{"compound": "interstitial hydrogen near the interface of an Al₂O₃ layer on In-terminated InP(001)", "system": "1.7 Å into the InP from interface 2, the lower cation-terminated (001) face of InP against Al2O3, bonded to 1 P at charge +1, bonded to 1 P at charge -1", "method": "HSE", "remark": "one site in one model; a metastable level; its depth differs with its charge; this method missed its lab check; includes rebonding", "trap energy ET − Ev in InP band-edge reference, vertical transition -1 → 0 [eV]": 0.51, "structural relaxation energy after vertical charging, q = -1 to q = 0 [eV]": 0.82, "mass-weighted displacement ΔQ between charge states 0 and -1 [amu^½ Å]": 11.0}